amorphous SiO2 with 4.1 OH/nm², tris(dimethylamino)silane adsorbed on a full inhibitor layer of (dimethylamino)trimethylsilane (bound by SiMe3(NMe2) + H* → SiC3H9* + C2H7N; 2.8 per nm²), less one molecule per cell,, 1.45 nm² supercell, gas pressure 10 Pa / transition-state theory on optB88-vdW//r2SCAN+rVV10 (remark: not checked against measurements; one patch of a glass that a learned potential made; the slab has a lower form; with estimated vibrations) / common logarithm of the fraction of sites occupied by the intact molecule at equilibrium at 250 °C, disregarding reactions: -5.7